DFT results

180° domain wall on (010) in ferroelectric orthorhombic Pca2_1 ZrO2 with Y substituted for Zr at the wall, with the tetragonal pattern kept and the polar layers in register, charge -1, defect at (0, 0, 0) of the non-polar parent's cell, one defect per 54 Å² of wall by r2SCAN on r2SCAN+rVV10 geometries (remark: not checked against measurements; uncorrected for its images' field, which can attract the wall) → binding energy of the defect to the domain wall, positive for attraction 0.132 eV, abs(ΔE) between the two domains 0.002 eV
180° domain wall on (100) in ferroelectric orthorhombic Pca2_1 ZrO2 with Si substituted for Zr at the wall, with the tetragonal pattern reversed and the polar layers in register, charge 0, defect at (0, 0, 0) of the non-polar parent's cell, one defect per 51 Å² of wall by HSE06 on r2SCAN+rVV10 geometries (remark: not checked against measurements; the defect partly reverses its neighbours; the two domains differ here, though by symmetry they shouldn't; the wall slides freely from some places) → binding energy of the defect to the domain wall, positive for attraction -0.065 eV
F on the O site at the 180° ferroelectric domain wall on the (100) plane in tetragonal PbTiO3, with a and b clamped to SrTiO3, charge +1, defect at (0, 0.5, 0.5) of the non-polar parent's cell, one defect per 65 Å² of wall by r2SCAN on r2SCAN+rVV10 geometries (remark: not checked against measurements; uncorrected for its images' field, which can attract the wall) → binding energy of the defect to the domain wall, positive for attraction 0.088 eV, abs(ΔE) between the two domains 0.000 eV
Ta in place of Hf paired with N in place of O at the 180° domain wall on (010) in polar orthorhombic (Pca21) HfO2, with the tetragonal pattern reversed and the polar layers in register, which is locally Pbca, charge 0, defect at (0, 0, 0) and (0.25, -0.25, 0.25) of the non-polar parent's cell, 3-fold O site, one defect per 53 Å² of wall by HSE06 on r2SCAN+rVV10 geometries (remark: not checked against measurements) → binding energy of the defect to the domain wall, positive for attraction 0.092 eV, abs(ΔE) between the two domains 0.000 eV
Zr on the Ti site at the 180° ferroelectric domain wall on the (110) plane in tetragonal PbTiO3, with a and b clamped to SrTiO3, charge 0, defect at (0.5, 0.5, 0.5) of the non-polar parent's cell, one defect per 91 Å² of wall by r2SCAN on r2SCAN+rVV10 geometries (remark: not checked against measurements) → binding energy of the defect to the domain wall, positive for attraction 0.091 eV, abs(ΔE) between the two domains 0.000 eV
a vacancy of O at the 180° domain wall on (21-30) in wurtzite ZnO, an IDB* with a kink every 2½ cells, whose step moves those kinks, charge 0, one defect per 89 Å² of wall by r2SCAN+rVV10 (remark: not checked against measurements) → binding energy of the defect to the domain wall, positive for attraction 0.102 eV, abs(ΔE) between the two domains 0.000 eV
Sc substituting for Ga paired with O substituting for N at the 180° domain wall on (10-10) in wurtzite GaN, the zigzag inversion boundary IDB*, charge +1, defect at (0.333, 0.667, 0) and (-0.333, 0.333, 0) of the non-polar parent's cell, one defect per 99 Å² of wall by LDA on r2SCAN+rVV10 geometries (remark: not checked against measurements; uncorrected for its images' field, which can attract the wall) → binding energy of the defect to the domain wall, positive for attraction 0.294 eV, abs(ΔE) between the two domains 0.000 eV
tetragonal PbTiO3 with In replacing Ti at a head-to-tail 90° (101) domain wall, charge -1, defect at (0.5, 0.5, 0.5) of the non-polar parent's cell, one defect per 89 Å² of wall by r2SCAN on r2SCAN+rVV10 geometries (remark: not checked against measurements; the periodic cell distorts the wall's potential step; uncorrected for its images' field, which can attract the wall) → binding energy of the defect to the domain wall, positive for attraction 0.131 eV, abs(ΔE) between the two domains 0.000 eV
180° domain wall on (010) in ferroelectric orthorhombic Pca2_1 HfO2 with F substituted for O at the wall, with the tetragonal pattern reversed and the polar layers in register, which is locally Pbca, charge +1, defect at (0.25, 0.25, 0.25) of the non-polar parent's cell, 4-fold O site, one defect per 53 Å² of wall by HSE06 on r2SCAN+rVV10 geometries (remark: not checked against measurements; uncorrected for its images' field, which can attract the wall) → binding energy of the defect to the domain wall, positive for attraction 0.000 eV, abs(ΔE) between the two domains 0.001 eV
Mg in place of Ti at the head-to-tail 90° domain wall on (101) in tetragonal PbTiO3, charge -2, defect at (0.5, 0.5, 0.5) of the non-polar parent's cell, one defect per 89 Å² of wall by LDA on r2SCAN+rVV10 geometries (remark: not checked against measurements; the periodic cell distorts the wall's potential step; uncorrected for its images' field, which can attract the wall) → binding energy of the defect to the domain wall, positive for attraction 0.106 eV, abs(ΔE) between the two domains 0.010 eV
La_Al at the 180° (10-10) domain wall in wurtzite AlN, the zigzag inversion boundary IDB*, charge 0, one defect per 93 Å² of wall by PBEsol on r2SCAN+rVV10 geometries (remark: not checked against measurements; a deeper place may be missing) → binding energy of the defect to the domain wall, positive for attraction 0.041 eV
B_Al at the 180° (21-30) domain wall in wurtzite AlN, an IDB* with a kink every 2½ cells, whose step moves those kinks, charge 0, one defect per 123 Å² of wall by r2SCAN on r2SCAN+rVV10 geometries (remark: not checked against measurements) → binding energy of the defect to the domain wall, positive for attraction 0.223 eV, abs(ΔE) between the two domains 0.000 eV
O vacancy at the 180° domain wall on (010) in polar orthorhombic (Pca2₁) Hf0.5Zr0.5O2, with the tetragonal pattern reversed and the polar layers in register, which is locally Pbca, cations ordered in planes that alternate along c, charge 0, defect at (0.25, 0.25, 0.25) of the non-polar parent's cell, 4-fold O site, one defect per 53 Å² of wall by r2SCAN on r2SCAN+rVV10 geometries (remark: not checked against measurements) → binding energy of the defect to the domain wall, positive for attraction 0.003 eV, abs(ΔE) between the two domains 0.025 eV
La_Zr–V_O pair at the 180° domain wall lying in the (100) plane of the polar o-phase (Pca2₁) of ZrO2, with the tetragonal pattern reversed and the polar layers in register, charge +1, defect at (0, 0, 0) and (0.25, -0.25, 0.25) of the non-polar parent's cell, 3-fold O site, one defect per 51 Å² of wall by r2SCAN on r2SCAN+rVV10 geometries (remark: not checked against measurements; the wall slides freely from some places; uncorrected for its images' field, which can attract the wall) → binding energy of the defect to the domain wall, positive for attraction 1.432 eV
Fe in place of Ti paired with a vacancy of O at the head-to-tail 90° domain wall on (101) in tetragonal PbTiO3, charge +1, defect at (0.5, 0.5, 0.5) and (0.5, 0.5, 1) of the non-polar parent's cell, one defect per 89 Å² of wall by r2SCAN+rVV10 (remark: not checked against measurements; the periodic cell distorts the wall's potential step; uncorrected for its images' field, which can attract the wall) → binding energy of the defect to the domain wall, positive for attraction 0.103 eV, abs(ΔE) between the two domains 0.497 eV
Sc_Al–Sc_Al pair at the 180° (11-20) domain wall in wurtzite AlN, the armchair inversion boundary, charge 0, defect at (0.333, 0.667, 0) and (-0.333, 0.333, -0.5) of the non-polar parent's cell, one defect per 107 Å² of wall by HSE06 on r2SCAN+rVV10 geometries (remark: not checked against measurements) → binding energy of the defect to the domain wall, positive for attraction 0.118 eV, abs(ΔE) between the two domains 0.000 eV
molybdenum substituted for niobium at the 180° domain wall on the (11-20) plane of LiNbO3 (space group R3c), the Y wall, charge +1, defect at (0, 0, 0) of the non-polar parent's rhombohedral cell, one defect per 82 Å² of wall by PBEsol on r2SCAN+rVV10 geometries (remark: not checked against measurements; uncorrected for its images' field, which can attract the wall) → binding energy of the defect to the domain wall, positive for attraction -0.021 eV, abs(ΔE) between the two domains 0.000 eV
a proton bound to O at the 180° domain wall on (100) in tetragonal BaTiO3, with a and b clamped to SrTiO3, charge +1, defect at (0.5, 0, 0.5) of the non-polar parent's cell, one defect per 65 Å² of wall by r2SCAN+rVV10 (remark: not checked against measurements; uncorrected for its images' field, which can attract the wall) → binding energy of the defect to the domain wall, positive for attraction 0.010 eV, abs(ΔE) between the two domains 0.000 eV
Sc substituting for Al paired with O substituting for N at the 180° domain wall on (10-10) in wurtzite AlN, the zigzag inversion boundary IDB*, charge +1, defect at (0.333, 0.667, 0) and (-0.333, 0.333, 0) of the non-polar parent's cell, one defect per 93 Å² of wall by LDA on r2SCAN+rVV10 geometries (remark: not checked against measurements; uncorrected for its images' field, which can attract the wall) → binding energy of the defect to the domain wall, positive for attraction 0.216 eV, abs(ΔE) between the two domains 0.000 eV
Fe in place of Al at the 180° domain wall on (10-10) in wurtzite AlN, the zigzag inversion boundary IDB*, charge 0, one defect per 93 Å² of wall by LDA on r2SCAN+rVV10 geometries (remark: not checked against measurements) → binding energy of the defect to the domain wall, positive for attraction 0.030 eV, abs(ΔE) between the two domains 0.000 eV
Y_Hf–V_O pair at the 180° domain wall lying in the (100) plane of the polar o-phase (Pca2₁) of Hf0.5Zr0.5O2, with the tetragonal pattern kept and the polar layers in register, cations ordered in planes that alternate along c, charge +1, defect at (0, 0, 0) and (0.25, -0.25, -0.25) of the non-polar parent's cell, 3-fold O site, one defect per 51 Å² of wall by r2SCAN on r2SCAN+rVV10 geometries (remark: not checked against measurements; the wall slides freely from some places; the fixed cell favours places midway through a step; the wall is held partway through a step, so it depends on the defects' spacing; uncorrected for its images' field, which can attract the wall) → binding energy of the defect to the domain wall, positive for attraction 0.564 eV
180° domain wall on (010) in ferroelectric orthorhombic Pca2_1 HfO2 with Zr substituted for Hf at the wall, with the tetragonal pattern kept and the polar layers in register, at -1% biaxial strain across the polar axis, charge 0, defect at (0, 0, 0) of the non-polar parent's cell, one defect per 53 Å² of wall by PBEsol on r2SCAN+rVV10 geometries (remark: not checked against measurements) → binding energy of the defect to the domain wall, positive for attraction 0.029 eV, abs(ΔE) between the two domains 0.000 eV
V_Al–O_N at the 180° (21-30) DW in w-AlN, an IDB* with a kink every 2½ cells, whose step moves those kinks, charge -2, defect at (0.333, 0.667, 0) and (0.333, 0.667, -0.5) of the non-polar parent's cell, one defect per 82 Å² of wall by LDA on r2SCAN+rVV10 geometries (remark: not checked against measurements; the defect partly reverses its neighbours; uncorrected for its images' field, which can attract the wall) → binding energy of the defect to the domain wall, positive for attraction 0.306 eV, abs(ΔE) between the two domains 0.848 eV
Ta_Ga at the 180° (10-10) domain wall in wurtzite GaN, the zigzag inversion boundary IDB*, charge +2, one defect per 99 Å² of wall by LDA on r2SCAN+rVV10 geometries (remark: not checked against measurements; uncorrected for its images' field, which can attract the wall) → binding energy of the defect to the domain wall, positive for attraction 0.204 eV, abs(ΔE) between the two domains 0.000 eV
niobium substituted for lithium at the 180° domain wall on the (11-20) plane of LiTaO3 (space group R3c), the Y wall, charge +4, defect at (0.25, 0.25, 0.25) of the non-polar parent's rhombohedral cell, one defect per 81 Å² of wall by PBEsol on r2SCAN+rVV10 geometries (remark: not checked against measurements; the periodic cell distorts the wall's potential step; uncorrected for its images' field, which can attract the wall) → binding energy of the defect to the domain wall, positive for attraction 0.036 eV, abs(ΔE) between the two domains 0.000 eV
180° domain wall on (100) in ferroelectric orthorhombic Pca2_1 HfO2 with N substituted for O at the wall, with the tetragonal pattern kept and the polar layers in register, charge -1, defect at (0.25, 0.25, 0.25) of the non-polar parent's cell, 4-fold O site, one defect per 51 Å² of wall by LDA on r2SCAN+rVV10 geometries (remark: not checked against measurements; the fixed cell favours places midway through a step; uncorrected for its images' field, which can attract the wall) → binding energy of the defect to the domain wall, positive for attraction 0.099 eV
Al_Hf–V_O pair at the 180° domain wall lying in the (010) plane of the polar o-phase (Pca2₁) of HfO2, with the tetragonal pattern reversed and the polar layers in register, which is locally Pbca, charge +1, defect at (0, 0, 0) and (0.25, -0.25, 0.25) of the non-polar parent's cell, 3-fold O site, one defect per 53 Å² of wall by LDA on r2SCAN+rVV10 geometries (remark: not checked against measurements; uncorrected for its images' field, which can attract the wall) → binding energy of the defect to the domain wall, positive for attraction -0.002 eV, abs(ΔE) between the two domains 0.266 eV
proton sitting on O at the 180° domain wall parallel to (010) in the polar orthorhombic Pca2₁ phase of HfO2, with the tetragonal pattern reversed and the polar layers in register, which is locally Pbca, charge +1, defect at (0.25, 0.75, 0.25) of the non-polar parent's cell, 3-fold O site, one defect per 53 Å² of wall by PBEsol on r2SCAN+rVV10 geometries (remark: not checked against measurements; uncorrected for its images' field, which can attract the wall) → binding energy of the defect to the domain wall, positive for attraction 0.013 eV, abs(ΔE) between the two domains 0.000 eV
Na on the Ba site at the 180° ferroelectric domain wall on the (100) plane in tetragonal BaTiO3, with a and b clamped to SrTiO3, charge -1, defect at (0, 0, 0) of the non-polar parent's cell, one defect per 65 Å² of wall by r2SCAN+rVV10 (remark: not checked against measurements; the defect partly reverses its neighbours; uncorrected for its images' field, which can attract the wall) → binding energy of the defect to the domain wall, positive for attraction 0.000 eV, abs(ΔE) between the two domains 0.000 eV
C_N at the 180° (21-30) domain wall in wurtzite AlN, an IDB* with a kink every 2½ cells, whose step moves those kinks, at -2% biaxial strain across the polar axis, charge -1, one defect per 81 Å² of wall by LDA on r2SCAN+rVV10 geometries (remark: not checked against measurements; uncorrected for its images' field, which can attract the wall) → binding energy of the defect to the domain wall, positive for attraction 0.010 eV, abs(ΔE) between the two domains 0.000 eV
Hf_Al at the 180° (21-30) domain wall in wurtzite AlN, an IDB* with a kink every 2½ cells, whose step moves those kinks, charge +1, one defect per 123 Å² of wall by r2SCAN on r2SCAN+rVV10 geometries (remark: not checked against measurements; uncorrected for its images' field, which can attract the wall) → binding energy of the defect to the domain wall, positive for attraction 0.031 eV, abs(ΔE) between the two domains 0.000 eV
Y in place of Hf at the head-to-tail 90° domain wall on (011) in polar orthorhombic (Pca21) HfO2, a twin that exchanges b and c, by the operation (a,c,b), charge -1, defect at (0, 0, 0) of the non-polar parent's cell, one defect per 74 Å² of wall by r2SCAN on r2SCAN+rVV10 geometries (remark: not checked against measurements; the periodic cell distorts the wall's potential step; uncorrected for its images' field, which can attract the wall) → binding energy of the defect to the domain wall, positive for attraction 0.028 eV, abs(ΔE) between the two domains 0.001 eV